According to PBEsol+D3(BJ), the (11-20) surface of rhombohedral Al2GaIn2As5 (space group No. 160) (6.2 Å film) has a theoretical energy gap of 0.4 eV. At the LAK level, trigonal B2AsSb (space group No. 156) shows a theoretical energy gap of 1.0 eV.